Al(N,N'-dimethylacetamidinate)(C₂H₅) on Al-terminated Ni₂Al₃(101̄1), Me-amd: N,N'-dimethylacetamidinate; RPBE//rev-vdW-DF2 (remark: the same calculation in rev-vdW-DF2 missed its lab check); ΔE_f [Al(s), CH₄(g), NH₃(g), H₂(g) reference] 5.17 eV
orthorhombic Hf0.5Zr0.5O2(100) on amorphous SiO2, O atom (bonded to 1 H at 0.98 Å, 1 Si at 1.67 Å and 1 Hf at 2.35 Å; bonded to the added H; 0.5 Å into the amorphous SiO2 from the interface) at an O vacancy with added 2 H (charge +4; 0.7 Å into the amorphous SiO2 from the interface) in a stack; HSE06 ΔSCF (remark: atoms' shifts narrowly missed their lab check; one small model of the interface; the alloy is an ordered stand-in; the passivant doesn't stay bonded at the defect; includes this model's interface dipole); O 1s core-level shift vs. the average line in pristine orthorhombic Hf₀.₅Zr₀.₅O₂ 3.72 eV
low-cristobalite SiO₂ (101) facet terminated by single silanols at 4.9/nm², C atom (in a molecule with no bond to the surface; bonded to 3 H and N) of intact adsorbed HNEtMe, coverage 0.61 × 10¹⁴ cm⁻²; r²SCAN on r²SCAN+rVV10 geometries (remark: at best metastable, as a reacted form is lower); Q_Bader of C (ground state) 0.35 e; Bader charge of C with the core hole (hole charge included) -0.79 e; change in adsorbate Bader electron population from the ground state to the core-hole state (overestimates electron transfer) 0.08
H-terminated Si(100)-(2×1) with one H per dimer atom, reaction Si-H* + Sb(NMe2)3 → Si-Sb(NMe2)2* + HNMe2 (ligand exchange on a hydrogen-ended surface), lateral cell area of 1.18 nm²; HSE06-D3(BJ)//r²SCAN+rVV10 (remark: not checked against measurements; includes a rearrangement after desorption); ΔE‡_overall, largest rise from any state to a subsequent one, desorption step included 0.54 eV